Formula, Symmetry, expt., Method, Result
RaCr2(P2O7)2, P-1, -, r²SCAN+U shifted to the HSE06 gap, refractive index at 589 nm (at 30° from c) 1.67; refractive index at 589 nm (at 56° from b) 1.69; refractive index at 589 nm (at 36° from b) 1.70
Li2BaGeSe2S2, C2, -, r²SCAN shifted to the HSE06 gap, refractive index at 589 nm (at 8° from a) 2.29; refractive index at 589 nm (along b) 2.33; refractive index at 589 nm (nearly perpendicular to the ab plane) 2.33
KSi2O3N, P6322, -, r²SCAN shifted to the HSE06 gap, refractive index at 589 nm (across c) 1.61; refractive index at 589 nm (along c) 1.67
Na6MoBr12, R-3, -, r²SCAN+rVV10 shifted to the HSE06 gap, refractive index at 589 nm (across c) 0.54; refractive index at 589 nm (along c) 0.31
SrMnO4, P21/c, -, r²SCAN+U shifted to the HSE06 gap, refractive index at 589 nm (at 26° from c) 2.24; refractive index at 589 nm (along b) 2.70; refractive index at 589 nm (at 11° from a) 2.65
C12H20N6O8S2Zn, C2/m, -, r²SCAN+rVV10 shifted to the HSE06 gap, refractive index at 589 nm (along b) 1.53; refractive index at 589 nm (nearly perpendicular to the ab plane) 1.74; refractive index at 589 nm (at 7° from a) 2.29
CuMgF6, P312, -, r²SCAN shifted to the HSE06 gap, refractive index at 589 nm (across c) 2.37; refractive index at 589 nm (along c) 2.00
MnZr(AsO4)2, I-4m2, -, r²SCAN+U shifted to the HSE06 gap, refractive index at 589 nm (across c) 1.90; refractive index at 589 nm (along c) 2.02
CdBeTe2, P-4m2, -, r²SCAN+rVV10 shifted to the HSE06 gap, refractive index at 589 nm (across c) 2.89; refractive index at 589 nm (along c) 2.96
Ca4NdO(BO3)3, Cm, -, r²SCAN shifted to the HSE06 gap, refractive index at 589 nm (at 18° from c) 1.72; refractive index at 589 nm (along b) 1.73; refractive index at 589 nm (at 29° from a) 1.75
BiOF, Pnma, "BiOF (zavaritskite, P4/nmm): refractive index = 2.213 (at 589 nm, in the basal plane), refractive index = 2.213 (at 589 nm)", r²SCAN shifted to the HSE06 gap + SOC, refractive index at 589 nm (along a) 2.26; refractive index at 589 nm (along b) 2.37; refractive index at 589 nm (along c) 2.23
CdSn2Cl6, C2/m, -, r²SCAN+rVV10 shifted to the HSE06 gap, refractive index at 589 nm (at 33° from a) 2.18; refractive index at 589 nm (at 33° from c) 2.21; refractive index at 589 nm (along b) 2.26
LiTlPbCl4, P2_1/m, -, r²SCAN shifted to the HSE06 gap + SOC, refractive index at 589 nm (along b) 2.07; refractive index at 589 nm (nearly perpendicular to the bc plane) 2.11; refractive index at 589 nm (at 4° from c) 2.20
KNa2NpO5, Immm, -, r²SCAN shifted to the HSE06 gap, refractive index at 589 nm (along a) 1.89; refractive index at 589 nm (along b) 1.92; refractive index at 589 nm (along c) 1.94
Cs2Co2PaO6, P2_1/m, -, r²SCAN+U shifted to the HSE06 gap, refractive index at 589 nm (at 33° from a) 1.87; refractive index at 589 nm (along b) 2.09; refractive index at 589 nm (at 45° from c) 2.12
AgPdInO4, Imma, -, r²SCAN shifted to the HSE06 gap, refractive index at 589 nm (along a) 3.43; refractive index at 589 nm (along b) 3.88; refractive index at 589 nm (along c) 3.52
Cs2CaThS4, P2/m, -, r²SCAN+rVV10 shifted to the HSE06 gap, refractive index at 589 nm (at 41° from c) 2.16; refractive index at 589 nm (along b) 2.23; refractive index at 589 nm (at 24° from a) 2.24
HgS, Pmn21, "HgS (cinnabar, P3121): refractive index = 2.819 (at 671 nm, in the basal plane, natural), refractive index = 3.256 (at 598.5 nm, along c)", r²SCAN+rVV10 shifted to the HSE06 gap, refractive index at 589 nm (along a) 3.61; refractive index at 589 nm (along b) 3.24; refractive index at 589 nm (along c) 3.16
K3Pr2AcO6, C2/m, -, r²SCAN shifted to the HSE06 gap, refractive index at 589 nm (perpendicular to the ab plane) 1.81; refractive index at 589 nm (along a) 1.90; refractive index at 589 nm (along b) 1.90
CsNa2Cl3, Immm, -, r²SCAN+rVV10 shifted to the HSE06 gap, refractive index at 589 nm (along a) 1.60; refractive index at 589 nm (along b) 1.59; refractive index at 589 nm (along c) 1.59
K3AsSe4, Pnma, -, r²SCAN+rVV10 shifted to the HSE06 gap, refractive index at 589 nm (along a) 2.53; refractive index at 589 nm (along b) 2.50; refractive index at 589 nm (along c) 2.27
Eu3MgTa2O9, P-3m1, -, r²SCAN shifted to the HSE06 gap, refractive index at 589 nm (across c) 2.62; refractive index at 589 nm (along c) 2.70
NaWF5, C2/c, -, r²SCAN+U shifted to the HSE06 gap, refractive index at 589 nm (along c) 1.48; refractive index at 589 nm (along b) 1.53; refractive index at 589 nm (perpendicular to the bc plane) 1.53
CrN, P63/mmc, "CrN (Fm-3m): refractive index = 1.292 (film, at 193 nm), refractive index = 2.466 (film, at 564 nm)", r²SCAN shifted to the HSE06 gap, refractive index at 589 nm (across c) 3.82; refractive index at 589 nm (along c) 4.92
LiLa2Fe2Po2O12, P3, -, r²SCAN+U shifted to the HSE06 gap, refractive index at 589 nm (across c) 2.36; refractive index at 589 nm (along c) 2.21
CsTmCdTe3, Cmcm, -, r²SCAN+rVV10 shifted to the HSE06 gap, refractive index at 589 nm (along a) 2.86; refractive index at 589 nm (along b) 2.62; refractive index at 589 nm (along c) 2.87
TlCeCuSe3, Cmcm, -, r²SCAN+rVV10 shifted to the HSE06 gap, refractive index at 589 nm (along a) 3.96; refractive index at 589 nm (along b) 3.32; refractive index at 589 nm (along c) 4.18
La2HgS4, C2/m, -, r²SCAN+rVV10 shifted to the HSE06 gap, refractive index at 589 nm (at 60° from a) 2.39; refractive index at 589 nm (along b) 2.41; refractive index at 589 nm (at 29° from c) 2.73
Li3Mn2(HP2O7)(P2O7), P1, -, r²SCAN+U shifted to the HSE06 gap, refractive index at 589 nm (at 38° from c) 1.60; refractive index at 589 nm (at 41° from a) 1.60; refractive index at 589 nm (at 59° from b) 1.63
RbLu2CuSeS3, Cmcm, -, r²SCAN shifted to the HSE06 gap, refractive index at 589 nm (along a) 2.57; refractive index at 589 nm (along b) 2.48; refractive index at 589 nm (along c) 2.66
Li4RaP2, R-3m, -, r²SCAN shifted to the HSE06 gap, refractive index at 589 nm (across c) 3.14; refractive index at 589 nm (along c) 3.68
Ni2(SO4)3, R-3, -, r²SCAN+U shifted to the HSE06 gap, refractive index at 589 nm (across c) 0.24; refractive index at 589 nm (along c) 0.17